First-principles data

Ca₃HfNb₃N₈ [R3̄m] by r²SCAN => imaginary part of the interband dielectric function at 0.5 eV 5.5, imaginary part of the interband dielectric function at 0.75 eV 1.0, imaginary part of the interband dielectric function at 1 eV 0.50, imaginary part of the interband dielectric function at 1.25 eV 1.5, imaginary part of the interband dielectric function at 1.5 eV 0.61, imaginary part of the interband dielectric function at 2 eV 0.96